Computed values

compound & space group & case & theory & remark & result \\
\hline
reaction Co(CH3CH(CH2)CH3)(tmeda)Cl* → Co(CH3C(CH2)CH3)(tmeda)Cl* + H* on Al/Co-terminated CoAl(110) & - & tmeda: tetramethylethylenediamine & r2SCAN+rVV10//rev-vdW-DF2 & the same calculation in rev-vdW-DF2 missed its lab check; a bond is so stretched that an adsorbate may be little more than its pieces; the energy of spin polarization is rev-vdW-DF2's; may be too high, as its change with spin is borrowed; the barrier may be far too high, as the path may not begin at the reactant's lowest pose; the slab's lower magnetic state isn't used & activation barrier from the adsorbed reactant 0.78 eV \\
HF-modified monoclinic HfO$_2$($\bar{1}$11) (3.1 HF/nm², starting from the bare surface) & - & recoil ejection of HfF from the surface, kick along the outward normal to the group HfF as a whole, which has 5 Hf-O bonds to the surface and whose Hf lies 2.23 Å below the highest atom, 1.31 nm² cell at 0 K, one trajectory after a recoil of 25.49 eV & r2SCAN molecular dynamics & - & angle of its flight from the normal (as the HfFO2 comes clear) 38 degrees; kinetic energy of its lateral motion (as the HfFO2 comes clear) 1.14 eV; kinetic energy of its rotation and vibration (as the HfFO2 comes clear) 1.50 eV; kinetic energy of the slab (as the HfFO2 comes clear) 3.78 eV; largest displacement in the slab (as the HfFO2 comes clear) 2.25 Å \\
fluorine interstitial in the subsurface region of Cu(110) & - & 1.8 F atoms/nm², most stable site 2.15 to 4.3 Å deep & RPBE on rescaled rev-vdW-DF2 geometries & the same calculation in rev-vdW-DF2 missed its lab check on pure metals; a whole plane shifted sideways, so it may depend on the slab's size; metastable, as a structure with a displaced host atom lies lower & absorption energy (F taken from gaseous HF minus ½ H2, negative if exothermic) 2.81 eV \\
cubic magnesium oxide & #225 & Na$_{\mathrm{Mg}}$–Li$_{\mathrm{Mg}}$, in its lowest form at each charge & DD-r2SCAN & the pair may not be bound; not checked against measurements & relaxation volume (charge -2, Fermi level at the valence band top) 7.3 Å³; relaxation volume (charge -2, Fermi level at the conduction band bottom) -13.5 Å³; slope of the formation energy with tensile biaxial strain in the (001) plane (charge -2, Fermi level at the valence band top, minimum over orientations) -121 meV/%; slope of the formation energy with tensile biaxial strain in the (001) plane (charge -2, Fermi level at the valence band top, maximum over orientations) -112 meV/%; slope of the formation energy with tensile strain under uniaxial stress along [110] (charge -2, Fermi level at the valence band top, minimum over orientations) -61 meV/%; slope of the formation energy with tensile strain under uniaxial stress along [110] (charge -2, Fermi level at the valence band top, maximum over orientations) -52 meV/% \\
the gas-phase oxidative addition RhCl3 + H2O → RhH(OH)Cl3 & - & - & PW6B95-D3(BJ)//ωB97X-D3(BJ) & the same calculation in ωB97M-V missed its lab check on transition metals' reaction enthalpies; a ground state's spin is unsure; a species has a lower, rearranged form & reaction enthalpy at 298 K 101.2 kJ/mol \\
dissociation of adsorbed CH$_3$CH$_2$I into adsorbed CH$_3$CHI and H on F-precovered Rh(111) (9.9 F atoms per nm²) & - & 1.01 nm² cell & optB88-vdW//rev-vdW-DF2 & the same calculation in rev-vdW-DF2 missed its lab check on clean surfaces' barriers; the clean surface's value is doubtful & energy of the transition state less that on the clean surface, both relative to the gas 0.05 eV \\
amorphous indium gallium zinc oxide with an atomic ratio of In:Ga:Zn = 1:1:2 & - & In atom (with a share of the trapped electrons; neighbours O at 2.15, 2.24, 2.32 and 2.33 Å; nearest metal Zn at 2.67 Å; 1.89 Å from the defect) at an O vacancy with one H 3.7 Å away (charge -1; as H on metal; the missing O was bonded to 2 Ga and 1 Zn; the metals nearest to the vacant site are Zn at 1.4 Å, In at 1.9 Å, Zn at 2.3 Å, Ga at 3.0 Å and Zn at 3.3 Å) & DFT (r2SCAN) & such values missed their lab check, which had only other elements; a learned potential made the glass; metals trap two of the electrons, and in HSE06 such forms are almost never as stable as charge +1 & quadrupole coupling C_Q of ¹¹⁵In -419 MHz; field-gradient asymmetry η 0.40 \\
Si dangling bond (backed by three O) with added SH near the interface of SiO2 on Si0.5Ge0.5(001) strained to Si & - & 3.2 Å into the amorphous SiO2 from interface 2 & hybrid DFT (HSE06) & one site in one model; shallow levels aren't counted; a lower structure may be missing; its depth differs with its charge & stable charge across the gap of Si0.5Ge0.5 0.00 e \\
Ca/Zr co-substituted wurtzite AlN with cation-site fractions of 8.33% Ca and 8.33% Zr & - & (0001) film at 0% biaxial strain, one quasi-random Al40Ca4Zr4N48 cell, uniform polarization reversal through the layered hexagonal structure & DFT (r2SCAN) & not checked against measurements & switching barrier 367.8 meV per formula unit; energy of the reversed state relative to the start, with the dopants left in place 15.1 meV per formula unit; spontaneous polarization (half the charge switched along c) 122.0 μC/cm² \\
AlP (F-43m) with C on 3.12% of the Al sites (7.6×10²⁰ cm⁻³) & - & periodic array of neutral dopants, at the undoped r2SCAN lattice, no spin-orbit coupling & TASK on r2SCAN geometries & not checked against measurements & calculated mean energy of the minority-spin impurity band in the gap (above the valence band edge) 2.10 eV; calculated bottom of the minority-spin impurity band in the gap (above the valence band edge) 1.86 eV; calculated top of the minority-spin impurity band in the gap (above the valence band edge) 2.17 eV; filling of the minority-spin impurity band in the gap 3 %; share on C of the minority-spin impurity band in the gap 24 %; share on C's neighbors of the minority-spin impurity band in the gap 42 % \\
N diffusion into the Al-terminated NiAl(100) surface & - & the most weakly bound atom of an adsorbed layer of 10.6 N atoms/nm² (7 per cell), with the others left on the surface, from its most stable site up to 2.15 Å deep to that 2.15 to 4.3 Å deep & r2SCAN+rVV10 on rescaled rev-vdW-DF2 geometries & not checked against measurements; metastable, as a structure with another adatom moved lies lower; not the effective barrier, as the route passes a lower minimum that would trap the atom & energy of the saddle point relative to the starting site (without zero-point energy) 3.66 eV \\
a-Ga-Zn-O (cation ratio Ga:Zn = 1:1) & - & Zn atom (bonded to 4 O at 1.96 to 2.12 Å), defect-free, quenched sample 8 & LAK on r2SCAN geometries & such values missed their lab check; a learned potential made the glass & quadrupole coupling C_Q of ⁶⁷Zn -18.2 MHz \\